[r2SCAN+rVV10] hydroxylated α-Al2O3(0001) surface bearing 15.3 bridging OH per nm², reaction O-H* + AlMeCl2 → O-AlCl2* + CH4 (first ligand exchange), 1.37 nm² supercell (remark: this method missed its lab check on barriers): reaction barrier with respect to the adsorbed initial state = 0.78 eV, E_TS relative to the separated reactants = -1.70 eV, reverse activation barrier E_a,r with respect to the adsorbed products = 1.66 eV
[HSE06] cubic Y2O3 (Ia-3), Hf on Y's site next to interstitial H, charge -1, spin 1/2, on the Y site with 6 O at a mean 2.28 Å, about C1 symmetry: net unpaired spin on all hydrogen atoms combined = 0.00 electrons, net unpaired spin on all hafnium atoms combined = 0.00 electrons, net unpaired spin on all oxygen atoms combined = 0.38 electrons, net unpaired spin on all yttrium atoms combined = 0.61 electrons
[r2SCAN molecular dynamics] Si0.5Ge0.5(100)-(2×1):H, one H per dimer atom, with an added O areal density of 6.5 nm⁻², recoil ejection of SiH from the surface, E_recoil = 19.42 eV applied to SiH as a whole along the outward surface normal, 3 Si-O surface bonds, Si 1.21 Å below the topmost atom, 1.22 nm² cell, 0 K, single trajectory, desorbing fragment = kicked atoms and any ligands dragged along, minus those lost: maximum backward pull on the departing fragment = 10.72 eV/Å, rise of the departing fragment at the peak restoring force = 1.09 Å
[r2SCAN+rVV10//rev-vdW-DF2] reaction Mo(PhEt)2* → Mo(cyclo[C(CHCH3)CHCHCHCHCH])(PhEt)* + H* on Mo(321) precovered with 7.8 O per nm², 1.67 nm² cell, PhEt: ethylbenzene (remark: the same calculation in rev-vdW-DF2 missed its lab check on clean surfaces' barriers; a pose with a barely broken bond is lower; an adsorbate's ring lies on the surface, and has nearly left its metal; an adsorbed state may be short-lived): forward activation barrier from the adsorbed reactant = 0.54 eV